Calculated properties

When Hf3ZrN4 (Pm-3m) is calculated with PBEsol, the density of states within about 0.4 eV of the Fermi level is 0.294 states/eV per atom.
When the neutral C(Si) defect (next to 1 C) in Si3CGe2 (P3m1) (24-atom cell) is calculated with LDA, the density of states within about 0.4 eV of the Fermi level is 0.144 states/eV per atom.